Na substituted at the Ta position in non-crystalline TaC, arithmetic mean over sites by RPBE on r²SCAN geometries (remark: not checked against measurements; a learned potential made the glass; some hops differ from the host atom's; sites were chosen for an easy hop of the host's atom) -> impurity–vacancy binding energy with a neighboring V_Ta (positive values mean attraction) 0.33 eV
Si substituted at the Ta position in non-crystalline Cu50Ta50, arithmetic mean over sites by RPBE on r²SCAN geometries (remark: not checked against measurements; a learned potential made the glass; only 1 site gave a value; sites were chosen for an easy hop of the host's atom) -> impurity–vacancy binding energy with a neighboring V_Ta (positive values mean attraction) -0.33 eV, jump barrier into an adjacent tantalum vacancy 0.46 eV
Ru substituted at the Ta position in non-crystalline Ta50C25N25, arithmetic mean over sites by DFT-r2SCAN (remark: not checked against measurements; a learned potential made the glass; sites were chosen for an easy hop of the host's atom) -> impurity–vacancy binding energy with a neighboring V_Ta (positive values mean attraction) -0.65 eV